We ran r2SCAN on the 197Au Mössbauer parameters of CuAu$_{2}$Zn$_{6}$ (space group Immm) and found that its quadrupole splitting (QS) at the Au site is 1.86 mm/s, its principal EFG component V$_{zz}$ at the Au site is 16.9 ×10²¹ V/m² and its quadrupole asymmetry parameter for gold is 0.47.
We ran r²SCAN+SOC on Mn$_{3}$Pd$_{4}$Ag (space group Pmmm) and found that its magnetocrystalline anisotropy constant is 0.28 MJ/m³, its magnetic anisotropy energy (MAE) is 0.070 meV per magnetic atom, its μ₀H_a is 1.5 T, its hardness parameter κ is 1.30 and its theoretical limit of the magnetic energy product (BH)_max is 41 kJ/m³.
When Ba$_{8}$RhPd$_{2}$In (space group P2/m) is calculated with r2SCAN, the principal EFG component V$_{zz}$ at the In site is 7.30 ×10²¹ V/m², the quadrupole asymmetry parameter for indium is 0.97, the magnitude of the In quadrupole coupling constant is 136 MHz and the highest-frequency In NQR line is 20.9 MHz.
We ran r2SCAN on BaCa(CO3)2 (space group P21/m) (at 300 K) and found that its lattice thermal conductivity along the a axis is 1.5 W/m-K, its κ$_{L}$ along b is 1.8 W/m-K and its lattice thermal conductivity κ$_{l}$ in the c direction is 1.2 W/m-K.
When TaNiP$_{2}$ (space group Pnma) is calculated with r²SCAN+SOC (remark: The undoped crystal's own electrons and holes change the coefficient by 10 μV/K or more up to 10²¹ per cm³ at 300 K, up to 10²¹ at 600 K and up to 10²¹ at 900 K, and the second set's often at heavier doping and lower temperature too. Those values hang on the overlap, and on giving electrons and holes the same relaxation time. r2SCAN can close a real gap), the undoped thermopower at room temperature with ∇T along a is -2 μV K⁻¹ and the undoped thermopower at 600 K with ∇T along a is -10 μV K⁻¹.
We ran r²SCAN+rVV10 on K3Hg2Cl7 (space group I4/mmm) and found that its principal EFG component V$_{zz}$ at the Hg site is -8.60 ×10²¹ V/m², its quadrupole asymmetry parameter for mercury is 0.00, its magnitude of the Hg quadrupole coupling constant is 80.4 MHz and its highest-frequency Hg NQR line is 40.2 MHz.
We ran r2SCAN on Mg2AgAu3 (space group P4/mmm) and found that its principal EFG component V$_{zz}$ at the Ag site is 0.08 ×10²¹ V/m² and its quadrupole asymmetry parameter for silver is 0.00.
When NiMnP$_{2}$O$_{7}$ (space group C2) (at 300 K) is calculated with r²SCAN+U, the percentage share of four-phonon interactions in the scattering of heat-conducting phonons is 36.
When BaHgGa$_{2}$Br$_{8}$ (space group R$\bar{3}$) is calculated with r²SCAN+rVV10, the principal EFG component V$_{zz}$ at the Hg site is -0.25 ×10²¹ V/m² and the quadrupole asymmetry parameter for mercury is 0.00.
We ran r2SCAN on NaPtF$_{6}$ (space group R$\bar{3}$) and found that its Curie temperature is 28 K, its magnetic transition temperature from mean-field theory (MFT) is 36 K, its paramagnetic Curie–Weiss temperature is 36 K, its magnon band width is 25 meV, its magnon stiffness constant D is 88 meV Å² and its micromagnetic exchange stiffness is 0.31 pJ/m.
We ran r²SCAN+SOC on La2Zr2O5Se2 (space group I4/mmm) and found that its carrier concentration n = p in the undoped material at 900 K is 2.9e+14 cm⁻³.
When Dy$_{3}$FeGaS$_{7}$ (space group P6$_{3}$) is calculated with HSE06 (remark: 4f levels left out), the theoretical minimum direct band gap is 2.79 eV.
When MoSe2 on GeBi2Te4 is calculated with r²SCAN+rVV10, the interface dipole (ID) is 0.026 eV.
When Zr substituting for La (Zr$_{\mathrm{La}}$) in La$_{2}$MgGeO$_{6}$ (space group R$\bar{3}$) is calculated with r²SCAN with HSE06 band edges, the charge-state transition level (3-/2-) under the CBM is 0.43 eV.
When Ba$_{4}$ZnIr$_{3}$O$_{12}$ (space group R$\bar{3}$m) is calculated with r2SCAN, the paramagnetic Curie–Weiss temperature is -116 K.
When the Sr-ended SrVO$_{3}$ (001)/Bi (0001) interface is calculated with r²SCAN+rVV10, the separation between the metal and substrate slabs is 3.37 Å.
When holes in ordered Mg$_{0.9375}$Zn$_{0.0625}$O (space group P4/mmm) is calculated with HSE06+SOC, the S (600 K, doping 1e+18 cm⁻³) is 788 μV K⁻¹, the S (600 K, doping 1e+19 cm⁻³) is 590 μV K⁻¹, the S (600 K, doping 1e+20 cm⁻³) is 393 μV K⁻¹ and the S (600 K, doping 1e+21 cm⁻³) is 205 μV K⁻¹.
We ran r2SCAN on the 197Au Mössbauer parameters of AuSc$_{6}$Se$_{5}$ (space group C2/m) and found that its quadrupole splitting (QS) at the Au site is 0.34 mm/s, its principal EFG component V$_{zz}$ at the Au site is 2.85 ×10²¹ V/m² and its quadrupole asymmetry parameter for gold is 0.84.
We ran r²SCAN+rVV10 with HSE06 band edges on a S vacancy (V$_{\mathrm{S}}$) in ScPSe$_{3}$S (space group P$\bar{1}$) (remark: further charges may be stable) and found that its PL band width W(300 K) for electron capture by the +1 state is 0.42 eV.
When a Ge interstitial (Ge$_{\mathrm{i}}$) in Sr$_{2}$Ge$_{3}$O$_{8}$ (space group C2/m) is calculated with r²SCAN with HSE06 band edges, the full width at half maximum of the emission band at room temperature for hole capture at charge 0 is 0.86 eV.
We ran r²SCAN+U on A-site-ordered perovskite DyCu₃Fe₄O₁₂ (at T = 300 K) and found that its phonon frequency below which 50% of the heat is carried for a grain size of 100 nm is 121 cm⁻¹ and its phonon frequency below which 90% of the heat is carried for a grain size of 100 nm is 466 cm⁻¹.
We ran HSE06+SOC on conduction-band electrons in Ag$_{4}$TiSe$_{4}$ (space group I$\bar{4}$2m) and found that its S (600 K, doping 1e+18 cm⁻³) is -686 μV K⁻¹, its S (600 K, doping 1e+19 cm⁻³) is -488 μV K⁻¹, its S (600 K, doping 1e+20 cm⁻³) is -291 μV K⁻¹ and its S (600 K, doping 1e+21 cm⁻³) is -108 μV K⁻¹.
We ran r²SCAN+rVV10 on the InAs (100)/InGaAs$_{2}$ (001) [zincblende (100)] interface, lattice match 4 and found that its ideal work of separation is 1.97 J/m².
We ran r2SCAN on Mo on In2AsP(001) and found that its areal energy density of the interface is 0.69 J/m².
When the 193Ir Mössbauer parameters of YIrH$_{3}$ (space group Cmcm) is calculated with r2SCAN, the quadrupole splitting (QS) at the Ir site is 3.26 mm/s, the principal EFG component V$_{zz}$ at the Ir site is 21.1 ×10²¹ V/m² and the quadrupole asymmetry parameter for iridium is 0.03.
We ran r²SCAN+SOC on NiPdPtCu (space group I$\bar{4}$m2) and found that its magnetocrystalline anisotropy constant is -2.86 MJ/m³ and its magnetic anisotropy energy (MAE) is -0.94 meV per magnetic atom.
When ordered HgTe$_{0.8}$Se$_{0.2}$ (space group R3m) is calculated with r²SCAN+SOC (remark: The undoped crystal's own electrons and holes change the coefficient by 10 μV/K or more up to 10¹⁹ per cm³ at 300 K, up to 10²⁰ at 600 K and up to 10²⁰ at 900 K, and the second set's often at heavier doping and lower temperature too. Those values, of which some even have their sign reversed, hang on the overlap, and on giving electrons and holes the same relaxation time. r2SCAN can close a real gap. HSE06 gives these bands no gap), the S$_{undoped}$(300 K) is -1 μV K⁻¹.
We ran r²SCAN+SOC on RhPd14In (space group Amm2) and found that its magnetocrystalline anisotropy constant is 0.50 MJ/m³, its magnetic anisotropy energy (MAE) is 0.75 meV per magnetic atom, its μ₀H_a is 4.9 T, its hardness parameter κ is 3.07 and its theoretical limit of the magnetic energy product (BH)_max is 13 kJ/m³.
When the AlPO$_{4}$ (10$\bar{1}$2)/W (110) interface is calculated with r²SCAN+rVV10 (remark: this method failed a lab check: a work of adhesion's change between two substrates), the work of separation W$_{sep}$ is 1.23 J/m², the adhesion work (no more than twice the surface energy of the metal) is 1.23 J/m² and the Young's contact angle is 133 deg.
When Hf2ZrAuN (space group P4/mmm) is calculated with r2SCAN, the principal EFG component V$_{zz}$ at the Au site is 3.62 ×10²¹ V/m², the quadrupole asymmetry parameter for gold is 0.00, the magnitude of the Au quadrupole coupling constant is 47.8 MHz and the highest-frequency Au NQR line is 23.9 MHz.
When Sr$_{2}$CaRhO$_{6}$ (space group Fm$\bar{3}$m) is calculated with r²SCAN+SOC, the m$_{L}$(Rh) with spins along the c direction is 0.010 μ_B, the m$_{L}$(O) with spins along the c direction is 0.006 μ_B and the orbital moment per Rh atom (M ∥ a) is 0.011 μ_B.
We ran r²SCAN+SOC on YCo$_{4}$Sb$_{2}$ (space group P4$_{2}$/mnm) and found that its magnetocrystalline anisotropy constant is 1.56 MJ/m³, its magnetic anisotropy energy (MAE) is 0.28 meV per magnetic atom, its μ₀H_a is 6.3 T, its hardness parameter κ is 2.25 and its theoretical limit of the magnetic energy product (BH)_max is 77 kJ/m³.